First-principles data

At the r2SCAN+D3(BJ) level, α-quartz SiO2 shows a calculated E_gap of 6.67 eV. Experiment gives it a band gap of 9.0 eV (quartz, approximate).
At the rev-vdW-DF2 level, Na2Ga2S3Se [P3m1] (at 3 GPa) shows a volume of 22.8 Å3/atom.
At the PBEsol level, 10H-ZnS [P63mc] (-0.8% biaxial strain in the (0001) plane) shows a lowest optical phonon frequency at Γ (imaginary shown as negative) of 27.13 1/cm, an ε_∞ (isotropic average) of 6.085, a long-wavelength refractive index n_∞ averaged over polarisation directions of 2.467 and a birefringence (n_e − n_o) of 0.020. Experiment gives unstrained ZnS (phase not stated) an electronic permittivity of 5.13 (single crystal, square of refractive index extrapolated to long wavelength, prism refraction). Experiment gives unstrained ZnS (wurtzite, P63mc) a size of the birefringence of 0.004 (single crystal, at 1400 nm). Experiment gives unstrained ZnS (zincblende, F-43m) a refractive index of 2.37 (average index).
At the r2SCAN+D3(BJ) level, 2H-NbS2 [P63/mmc] (+1.2% biaxial strain in the (0001) plane) shows a lowest optical phonon frequency at Γ (imaginary shown as negative) of 34.27 1/cm.
According to PBEsol, InGa3Al2N6 [P3m1] has a ΔE_f of -0.73 eV/atom.
At the OFR2 level, monoclinic Pb2Zr [P21/m] shows a volume of 24.8 Å3/atom.
According to PBEsol, HfRu2P2 [I4/mmm] has a lowest optical phonon frequency at Γ (imaginary shown as negative) of 79.24 1/cm.
According to vdW-DF3-opt1, tetragonal ZnPt2Sc [I4/mmm] has a density of electronic states g(E) within roughly 0.2 eV on either side of the Fermi level of 0.290 states/eV per atom and an average v_F of 7.378 10⁵ m/s.